Simulation summary

compound	symmetry	system	functional	remark	result
tetragonal NaLaOTe	No. 129	-	BEEF-vdW	-	minimum optical phonon frequency ω_min at the Γ point (imaginary modes negative) 63.38 1/cm
orthorhombic PdAgO2 (palladium silver oxide)	No. 53	-	PBEsol+DMFT	-	long-time d-shell moment in the paramagnet (maximum over sites) 0.021 μB; largest instantaneous d-shell moment m_inst 0.872 μB; mass enhancement factor 1.011
inverse Heusler SnRuMn2	No. 216	keeping the Mn2FeSn lattice	LDA (VWN)	-	net magnetization 1.36 μB per atom
triclinic MoLuO4F	No. 2	-	PBEsol	-	minimum optical phonon frequency ω_min at the Γ point (imaginary modes negative) 61.50 1/cm; one-third of the trace of the high-frequency dielectric tensor 3.387; static refractive index n(0) averaged over directions 1.840
hexagonal Sr3Na3AsSb2	No. 189	at 1.5 gigapascals	vdW-DF2	without LO-TO splitting	ω_max(Γ) 197 1/cm
trigonal InSbSSe2	No. 156	-	evGW@r2SCAN	-	calculated bandgap 0.92 eV
half-Heusler BiNiY	No. 216	at 4 gigapascals	LDA	-	cell volume per atom 20.2 Å3/atom
tetragonal Zr-Pt-Cu compound ZrPtCu2	No. 123	-	SevenNet-l3i5 (machine-learned potential)	-	bulk modulus B 124 GPa